Computed values

| compound | case | functional | remark | optical permittivity along a | optical permittivity along b | optical permittivity along c |
|---|---|---|---|---|---|---|
| rock-salt MgO with 8 Be for Mg in 16 formula units | one quasi-random cell, stress-free, space group P1, pseudocubic axes a ≤ b ≤ c | GGA-PBEsol | the same calculation in PBEsol on the r2SCAN+rVV10 structure missed its lab check; the rock-salt cell is probably only metastable | 3.12 | 3.17 | 3.14 |
| TiO2:Zr (rutile, 5 Zr_Ti in 8 f.u.) | one quasi-random cell, stress-free, space group Imm2, the ideal rutile cell's axes a ≤ b | DFT-LDA | the same calculation in PBEsol on the r2SCAN+rVV10 structure missed its lab check | 5.59 | 5.59 | 6.47 |
| perovskite phase of BaSnO3 | stress-free, space group Pm-3m, pseudocubic axes a ≤ b ≤ c | r2SCAN+rVV10 | not checked against measurements; from finite fields, so perhaps 2-3% low | 4.12 | 4.12 | 4.33 |
| Ba-substituted BaTiO3 perovskite (1 Ba replacing Ti, 1 O vacancy, 8-f.u. cell) | lowest arrangement found, stress-free, space group Cm, pseudocubic axes a ≤ b ≤ c | DFT-LDA | the same calculation in PBEsol on the r2SCAN+rVV10 structure missed its lab check; its symmetry isn't settled | 5.05 | 5.05 | 4.75 |
| perovskite BaTiO3 with 1 Si for Ti in 8 formula units | stress-free, space group Cm, pseudocubic axes a ≤ b ≤ c | GGA-PBEsol | the same calculation in PBEsol on the r2SCAN+rVV10 structure missed its lab check; functionals give different space groups | 6.01 | 6.01 | 5.51 |
| 16-formula-unit anatase TiO2 cell containing 1 Sr_Ti and 1 oxygen vacancy (V_O) | lowest arrangement found, stress-free, space group Pm, the ideal anatase cell's axes a ≤ b | GGA-PBEsol | the same calculation in PBEsol on the r2SCAN+rVV10 structure missed its lab check | 6.26 | 6.01 | 5.74 |
| nonstoichiometric perovskite SrHfO3 missing 1 Hf and 2 O per 8-formula-unit supercell | lowest arrangement found, stress-free, space group P1, pseudocubic axes a ≤ b ≤ c | GGA-PBEsol | the same calculation in PBEsol on the r2SCAN+rVV10 structure missed its lab check | 4.17 | 4.15 | 4.16 |
| rutile TiO2 | (111) film at -1% biaxial strain, space group C2/m, the ideal rutile cell's axes a ≤ b | PBEsol on r2SCAN+rVV10 geometries | this method missed its lab check | 7.46 | 7.46 | 8.78 |
| nonstoichiometric perovskite BaTiO3 missing 1 Ti and 2 O per 8-formula-unit supercell | lowest arrangement found, stress-free, space group Cm, pseudocubic axes a ≤ b ≤ c | GGA-PBEsol | the same calculation in PBEsol on the r2SCAN+rVV10 structure missed its lab check | 5.49 | 5.49 | 5.25 |
| rutile phase of TiO2 | (001) film clamped to the lattice of MoO2, space group I-4, the ideal rutile cell's axes a ≤ b | DFT-LDA | the same calculation in PBEsol on the r2SCAN+rVV10 structure missed its lab check | 5.97 | 5.97 | 8.05 |
| rutile-phase TiO2 containing 2 Y in place of Ti and 1 vacant O site per 8 formula units | lowest arrangement found, stress-free, space group Imm2, the ideal rutile cell's axes a ≤ b | DFT-LDA | the same calculation in PBEsol on the r2SCAN+rVV10 structure missed its lab check | 5.41 | 5.41 | 6.00 |
| SrTiO3 (perovskite, 4 f.u. cell, 1 Ba in place of Sr) | (001) film at -2% biaxial strain, space group Cmm2, pseudocubic axes a ≤ b | DFT-LDA | the same calculation in PBEsol on the r2SCAN+rVV10 structure missed its lab check; for one orientation of the dopants | 6.36 | 6.31 | 5.81 |